Sr3Ag4Zn4 [Immm] by DFT (r2SCAN) -> ⟨q_Bader⟩(Sr) 1.39 e, ⟨q_Bader⟩(Ag) -0.72 e, ⟨q_Bader⟩(Zn) -0.32 e
C8H4K2O4 [P21/c, #14] by r²SCAN+rVV10 shifted to the HSE06 gap -> index of refraction along b at a wavelength of 589 nm 1.57, principal index of refraction at λ = 589 nm with vibration direction 38° from c 1.81, refractive index at 589 nm in a direction 14° from the a axis 1.89
CsTlBeBr4 [P21/m, #11] by hybrid DFT (HSE06) -> calculated E_g^dir 4.50 eV, calculated band-gap energy (incl. SOC) 4.10 eV, calculated E_g^dir (with SOC) 4.14 eV
Ti4V2O9 [Cc, #9] by hybrid DFT (HSE06) -> calculated electronic band gap 1.53 eV
ScRh2Ga [Fm-3m, #225] by DFT (r2SCAN) -> bulk modulus K 182 GPa
NaErSi2O6 [C2/c] by DFT (r2SCAN) -> ΔH_f -3.18 eV per atom
AuCrS2 [R-3m, #166] by DFT (r2SCAN) -> m_e* 0.65 m_e
NaCu4As2 [R-3m, #166] by DFT (r2SCAN) -> spectral width of the hyperbolic regime 1.05 eV, interband ε_2 averaged over 800–2500 nm 7.6
Sc4Ag [C2/m, #12] by DFT (r2SCAN) -> mean Bader basin volume V_Bader of Sc 20.6 Å³, mean Bader basin volume V_Bader of Ag 33.2 Å³
MgPd6Au5 [Cmmm, #65] by DFT (r2SCAN) -> interband part of Im ε(ω) at a photon energy of 3 eV 9.8, interband part of Im ε(ω) at a photon energy of 5 eV 4.6
Ni2Au2In [P4/mbm, #127] by DFT (r2SCAN) -> reflectance at 450 nm 52 %, reflectance at 550 nm 52 %, reflectance at 633 nm 56 %, reflectance at 650 nm 57 %
ThNiAl [P-62m, #189] by DFT (r2SCAN) -> abs. cross section per particle volume (small sphere in water, 400–700 nm) 13 μm²/μm³, abs. cross section per particle volume (small sphere in water, 700–1350 nm) 3.7 μm²/μm³